Simulation summary

Calculations on a free-standing (101) film of 6 cation layers cut from tetragonal (P42/nmc) HfO2 (indexed on a 3.6 × 3.6 × 5.2 Å cell, with 2 H2O taken up on each face, doped with 1 Ti for Hf per 45 Å² cell, dopants in the second cation layer at the face with the lower vacuum level before doping) with one-shot HSE06 on r2SCAN+rVV10 orbitals and geometries (remark: not checked against measurements; the doped film is only metastable; sensitive to the arrangement of H; the k-mesh can miss a band edge) yield an ionisation energy (face with the higher vacuum level before doping) of 7.72 eV, an ionisation energy (face with the lower vacuum level before doping) of 7.16 eV, an electron affinity (face with the higher vacuum level before doping) of 2.92 eV, an electron affinity (face with the lower vacuum level before doping) of 2.36 eV and a computed band gap (counting any surface states) of 4.80 eV.
With r2SCAN+rVV10, we obtain for a free-standing (100) film of 6 cation layers cut from antipolar orthorhombic (Pbca) Hf0.5Zr0.5O2 (indexed on a 10.0 × 5.2 × 5.1 Å cell, Hf and Zr in alternate planes, with 3 H2O taken up on each face per 27 Å² cell) (remark: not checked against measurements; some molecules are loosely bound and turn easily; sensitive to the arrangement of H; the k-mesh can miss a band edge) an ionisation energy (mean of both faces) of 6.49 eV and an electron affinity (mean of both faces) of 1.90 eV.
With r2SCAN+rVV10, we obtain for a freestanding (001)-oriented film of SnO<sub>2</sub> in the α-PbO<sub>2</sub> structure (Pbcn, 4 cation layers thick) (4.7 x 5.7 x 5.2 Å reference cell for hkl, uncovered surfaces) (remark: the same calculation in HSE06 missed its lab check; it may have no barrier to the lower form; only metastable; the k-mesh can miss a band edge) an ionisation energy (from the bulk band edge, mean of both faces) of 8.47 eV.
With r2SCAN+rVV10, we obtain for a freestanding (001)-oriented antipolar Pbca Hf<sub>0.5</sub>Zr<sub>0.5</sub>O<sub>2</sub> thin film with a thickness of 6 cation layers (indexed on a 10.0 × 5.2 × 5.1 Å cell, Hf and Zr in alternate planes, bare, doped with 1 Si for Hf per 53 Å² cell, dopants in the second cation layer) (remark: not checked against measurements; the k-mesh can miss a band edge) an ionisation energy (face near the dopants) of 7.79 eV, an ionisation energy (far face) of 6.79 eV, an electron affinity (face near the dopants) of 4.08 eV, an electron affinity (far face) of 3.09 eV and a computed band gap (counting any surface states) of 3.70 eV.
With one-shot HSE06 on r2SCAN+rVV10 orbitals and geometries, we obtain for a vacuum-separated ZrO<sub>2</sub> (100) slab containing 6 cation planes and constructed from the non-centrosymmetric orthorhombic structure (space group Pca2_1) (polar axis c, 1×2 cell, bare, doped with 1 Al for Zr and 1 F for O per 51 Å² cell, dopants in the middle layers) (remark: not checked against measurements; the doped film is only metastable; the k-mesh can miss a band edge) an ionisation energy (face with the higher vacuum level) of 8.35 eV, an ionisation energy (face with the lower vacuum level) of 8.30 eV, an electron affinity (face with the higher vacuum level) of 3.12 eV, an electron affinity (face with the lower vacuum level) of 3.07 eV and a computed band gap (counting any surface states) of 5.23 eV.
With r2SCAN+rVV10, we obtain for a free-standing (111) film of 5 cation layers cut from cubic (fluorite, Fm-3m) CeO2 (in-plane lattice relaxed, with areas as cut, bare) (remark: the same calculation in HSE06 missed its lab check; the k-mesh can miss a band edge) an ionisation energy (from the bulk band edge, mean of both faces) of 6.74 eV.
Calculations on an m-Hf<sub>0.5</sub>Zr<sub>0.5</sub>O<sub>2</sub> (111) slab in vacuum (P21/c, 6 cation layers) (Hf and Zr in alternate planes, bare, doped with 1 Ti for Hf per 49 Å² cell, dopants in the second cation layer) with r2SCAN+rVV10 (remark: not checked against measurements; the k-mesh can miss a band edge) yield an ionisation energy (face near the dopants) of 7.11 eV, an ionisation energy (far face) of 7.00 eV, an electron affinity (face near the dopants) of 3.82 eV, an electron affinity (far face) of 3.70 eV and a computed band gap (counting any surface states) of 3.30 eV.
Calculations on free-standing wz-ZnO(0001) (bulk space group P6_3mc, thickness of 7 cation layers) (2×2 cell, with 2 × (OH⁻ added on the positive face and H⁺ added on the negative face), doped with 1 Ga for Zn and 1 N for O per 36 Å² cell, dopants in the outermost cation layer at the polarization's positive face) with r2SCAN+rVV10 (remark: not checked against measurements; sensitive to the arrangement of H; the k-mesh can miss a band edge) yield an ionisation energy (polarization's positive face) of 5.13 eV, an ionisation energy (polarization's negative face) of 4.48 eV, an electron affinity (polarization's positive face) of 4.07 eV, an electron affinity (polarization's negative face) of 3.42 eV and a computed band gap (counting any surface states) of 1.06 eV.
With one-shot HSE06 on r2SCAN+rVV10 orbitals and geometries, we obtain for a free-standing TiO<sub>2</sub>(100) thin film (rutile, P42/mnm, 6 cation layers) (2×2 supercell, 5 HF adsorbed on each surface per 54 Å² cell) (remark: not checked against measurements; some molecules are loosely bound and turn easily; sensitive to the arrangement of H; the k-mesh can miss a band edge) an ionisation energy (mean of both faces) of 8.02 eV.
Calculations on a free-standing SnO<sub>2</sub>(110) thin film (rutile, P42/mnm, 6 cation layers) (2 × 1 lateral supercell, no passivation, Zn_Sn ×1 and V_O ×1 per 43 Å² cell, dopants in the outermost cation plane) with r2SCAN+rVV10 (remark: not checked against measurements; the k-mesh can miss a band edge) yield an ionisation energy (face near the dopants) of 7.00 eV, an ionisation energy (far face) of 7.69 eV, an electron affinity (face near the dopants) of 5.80 eV, an electron affinity (far face) of 6.49 eV and a computed band gap (counting any surface states) of 1.20 eV.
Calculations on a free-standing (011) slab of nonpolar orthorhombic (Pbcn) ZrO<sub>2</sub> with 8 cation layers (5.0 x 5.6 x 5.2 Å reference cell for hkl, uncovered surfaces) with HSE06 on r2SCAN+rVV10 geometries (remark: this method missed its lab check; the Pbcn crystal isn't quite a minimum; it may have no barrier to the lower form; only metastable; the k-mesh can miss a band edge) yield an ionisation energy (from the bulk band edge, mean of both faces) of 7.04 eV.
With one-shot HSE06 on r2SCAN+rVV10 orbitals and geometries, we obtain for a vacuum-separated ZrO<sub>2</sub> (001) slab containing 6 cation planes and constructed from the non-centrosymmetric orthorhombic structure (space group Pca2_1) (polar axis c, 1×2 cell, 2 OH⁻ on the positive face and 2 H⁺ on the negative face, doped with 1 Sn for Zr per 53 Å² cell, dopants in the middle layers) (remark: not checked against measurements; sensitive to the arrangement of H; the k-mesh can miss a band edge) an ionisation energy (polarization's positive face) of 7.62 eV, an ionisation energy (polarization's negative face) of 6.58 eV, an electron affinity (polarization's positive face) of 2.34 eV, an electron affinity (polarization's negative face) of 1.30 eV and a computed band gap (counting any surface states) of 5.28 eV.
Calculations on an m-ZrO<sub>2</sub> (001) slab in vacuum (P21/c, 6 cation layers) (2 × 1 lateral supercell, no passivation, La_Zr ×2 and V_O ×1 per 54 Å² cell, dopants in the outermost cation plane) with one-shot HSE06 on r2SCAN+rVV10 orbitals and geometries (remark: not checked against measurements; includes a lasting rearrangement of the host; the k-mesh can miss a band edge) yield an ionisation energy (face near the dopants) of 6.73 eV, an ionisation energy (far face) of 8.84 eV, an electron affinity (face near the dopants) of 1.26 eV, an electron affinity (far face) of 3.37 eV and a computed band gap (counting any surface states) of 5.47 eV.
With one-shot HSE06 on r2SCAN+rVV10 orbitals and geometries, we obtain for a freestanding (101)-oriented tetragonal Hf<sub>0.5</sub>Zr<sub>0.5</sub>O<sub>2</sub> (P42/nmc) thin film with a thickness of 6 cation layers (indexed on a 3.6 × 3.6 × 5.2 Å cell, Hf and Zr in alternate planes, 1×2 cell, bare, doped with 2 La for Hf and 1 O vacancy per 90 Å² cell, dopants in the second cation layer at the face with the lower vacuum level before doping) (remark: not checked against measurements; the k-mesh can miss a band edge) an ionisation energy (face with the higher vacuum level before doping) of 8.03 eV, an ionisation energy (face with the lower vacuum level before doping) of 7.15 eV, an electron affinity (face with the higher vacuum level before doping) of 2.80 eV, an electron affinity (face with the lower vacuum level before doping) of 1.92 eV and a computed band gap (counting any surface states) of 5.22 eV.
With r2SCAN+rVV10, we obtain for an m-Hf<sub>0.5</sub>Zr<sub>0.5</sub>O<sub>2</sub> (001) slab in vacuum (P21/c, 6 cation layers) (layer-ordered Hf/Zr, (2×1) surface cell, no adsorbates, 2 Lu on Hf sites with 1 O vacancy per 53 Å² cell, dopants one cation layer below the surface on the face with the lower pre-doping vacuum level) (remark: not checked against measurements; the k-mesh can miss a band edge; 4f levels left out) an ionisation energy (face with the higher vacuum level before doping) of 8.13 eV, an ionisation energy (face with the lower vacuum level before doping) of 8.27 eV, an electron affinity (face with the higher vacuum level before doping) of 4.17 eV, an electron affinity (face with the lower vacuum level before doping) of 4.30 eV and a computed band gap (counting any surface states) of 3.97 eV.
Calculations on an m-ZrO<sub>2</sub> (-111) slab in vacuum (P21/c, 6 cation layers) (with 2 H2O taken up on each face, doped with 1 Si for Zr per 44 Å² cell, dopants in the outermost cation layer) with r2SCAN+rVV10 (remark: not checked against measurements; includes a lasting rearrangement of the host; sensitive to the arrangement of H; the k-mesh can miss a band edge) yield an ionisation energy (face near the dopants) of 7.38 eV, an ionisation energy (far face) of 6.62 eV, an electron affinity (face near the dopants) of 3.14 eV, an electron affinity (far face) of 2.38 eV and a computed band gap (counting any surface states) of 4.24 eV.
With r2SCAN+rVV10, we obtain for an m-HfO<sub>2</sub> (-111) slab in vacuum (P21/c, 6 cation layers) (with 2 H2O taken up on each face, doped with 1 La for Hf and 1 interstitial H per 44 Å² cell, dopants in the second cation layer) (remark: not checked against measurements; sensitive to the arrangement of H; the k-mesh can miss a band edge) an ionisation energy (face near the dopants) of 6.31 eV, an ionisation energy (far face) of 6.56 eV, an electron affinity (face near the dopants) of 1.69 eV, an electron affinity (far face) of 1.94 eV and a computed band gap (counting any surface states) of 4.62 eV.
With r2SCAN+rVV10, we obtain for a freestanding (011)-oriented antipolar Pbca HfO<sub>2</sub> thin film with a thickness of 8 cation layers (top and bottom surfaces each with 6 H<sub>2</sub>O added per 72 Å², Miller indices of the 10.0 × 5.2 × 5.0 Å cell) (remark: not checked against measurements; some molecules are loosely bound and turn easily; sensitive to the arrangement of H; the k-mesh can miss a band edge) an ionisation energy (mean of both faces) of 6.16 eV, an electron affinity (mean of both faces) of 1.28 eV and a computed band gap (counting any surface states) of 4.88 eV.
Calculations on a free-standing (0001) film of 7 cation layers cut from wurtzite (P63mc) ZnO (2×2 cell, with 2 × (OH⁻ added on the positive face and H⁺ added on the negative face), doped with 1 Be for Zn per 36 Å² cell, dopants in the outermost cation layer at the polarization's negative face) with one-shot HSE06 on r2SCAN+rVV10 orbitals and geometries (remark: not checked against measurements; sensitive to the arrangement of H; the k-mesh can miss a band edge) yield an ionisation energy (polarization's positive face) of 5.31 eV, an ionisation energy (polarization's negative face) of 5.67 eV, an electron affinity (polarization's positive face) of 2.66 eV, an electron affinity (polarization's negative face) of 3.02 eV and a computed band gap (counting any surface states) of 2.65 eV.
With r2SCAN+rVV10, we obtain for an m-Hf<sub>0.5</sub>Zr<sub>0.5</sub>O<sub>2</sub> (-111) slab in vacuum (P21/c, 6 cation layers) (Hf and Zr on alternating cation planes, unpassivated surfaces, 2 Sm_Hf and 1 V_O per 44 Å² supercell, dopants in the first (outermost) cation layer) (remark: not checked against measurements; the k-mesh can miss a band edge; 4f levels left out) an ionisation energy (face near the dopants) of 5.57 eV, an ionisation energy (far face) of 6.83 eV, an electron affinity (face near the dopants) of 1.70 eV, an electron affinity (far face) of 2.97 eV and a computed band gap (counting any surface states) of 3.87 eV.
Calculations on a freestanding (10-10)-oriented α-Ga<sub>2</sub>O<sub>3</sub> (corundum structure, R-3c) film 10 cation layers thick (5.0 x 5.0 x 13.4 Å reference cell for hkl, uncovered surfaces) with r2SCAN+rVV10 (remark: not checked against measurements; the k-mesh can miss a band edge) yield an ionisation energy (mean of both faces) of 7.28 eV, an electron affinity (mean of both faces) of 4.55 eV and a computed band gap (counting any surface states) of 2.73 eV.
Calculations on a freestanding (001)-oriented antipolar Pbca HfO<sub>2</sub> thin film with a thickness of 6 cation layers (orientation indexed to a 10.0 × 5.2 × 5.0 Å cell, clean slab, 1 substitutional Si at Hf sites in each 52 Å² lateral cell, dopants in cation layer 1 from the surface) with r2SCAN+rVV10 (remark: not checked against measurements; the k-mesh can miss a band edge) yield an ionisation energy (face near the dopants) of 5.75 eV, an ionisation energy (far face) of 7.09 eV, an electron affinity (face near the dopants) of 1.79 eV, an electron affinity (far face) of 3.13 eV and a computed band gap (counting any surface states) of 3.95 eV.